Simulation summary

We ran DFT-LDA on trigonal GeSi2 in P-3m1, #164 (+1% isotropic strain within the (0001) plane) and found that its reciprocal of the direction-averaged inverse hole effective mass is 0.219 mₑ, its energy relative to the unstrained structure is 2.680 meV per atom and its mean in-plane stress σ_∥ (positive = tensile) is 2.085 GPa.

When cubic ordered Al0.25Ga0.75P in P-43m, #215 (+1.2% isotropic strain within the (001) plane) is calculated with WC, the reciprocal of the direction-averaged inverse hole effective mass is 0.234 mₑ.

We ran GGA-PBEsol on tetragonal ordered Mg0.8Zn0.2O in I4/mmm, #139 and found that its reciprocal of the direction-averaged inverse hole effective mass is 0.845 mₑ.

We ran r²SCAN on orthorhombic ordered GaP0.5As0.5 in Pmn21, #31 (-2% isotropic strain within the (001) plane) and found that its reciprocal of the direction-averaged inverse hole effective mass is 0.191 mₑ, its energy relative to the unstrained structure is 7.748 meV per atom and its mean in-plane stress σ_∥ (positive = tensile) is -2.962 GPa.

We ran GGA-PBE on orthorhombic ordered Sn0.25Si0.75O2 in Immm, #71 (-1% isotropic strain within the (001) plane) and found that its reciprocal of the direction-averaged inverse hole effective mass is 1.401 mₑ, its energy relative to the unstrained structure is 4.533 meV per atom and its mean in-plane stress σ_∥ (positive = tensile) is -7.566 GPa.

When monoclinic ordered Ga0.75Al0.25N in Cm, #8 is calculated with DFT-LDA, the reciprocal of the direction-averaged inverse hole effective mass is 0.508 mₑ.

When Pb3CdS4 in R-3m (+3% biaxial strain in the (0001) plane) is calculated with GGA-PBE, the reciprocal of the direction-averaged inverse hole effective mass is 0.328 mₑ, the energy relative to the unstrained structure is 11.35 meV per atom and the mean in-plane stress σ_∥ (positive = tensile) is 2.388 GPa.

When monoclinic ordered Sc0.25Al0.75N in Cm, #8 (-1% isotropic strain within the (100) plane) is calculated with GGA-PBE, the reciprocal of the direction-averaged inverse hole effective mass is 3.350 mₑ, the energy relative to the unstrained structure is 2.443 meV per atom and the mean in-plane stress σ_∥ (positive = tensile) is -3.341 GPa.

We ran r²SCAN on tetragonal HfZrPbCaO6 in I-4, #82 and found that its reciprocal of the direction-averaged inverse hole effective mass is 1.216 mₑ.

We ran PW91 on rhombohedral Al2BiScO6 in R32, #155 and found that its reciprocal of the direction-averaged inverse hole effective mass is 1.224 mₑ.

We ran GGA-PBE on rhombohedral CdY4As4S in R3m, #160 (uniaxial strain ε = +1% along [0001]) and found that its reciprocal of the direction-averaged inverse hole effective mass is 1.757 mₑ, its energy relative to the unstrained structure is 0.365 meV per atom and its stress along the uniaxial loading direction (positive for tension) is 0.383 GPa.

When rhombohedral AlY2ScO6 in R3, #146 is calculated with GGA-PBEsol, the reciprocal of the direction-averaged inverse hole effective mass is 1.711 mₑ.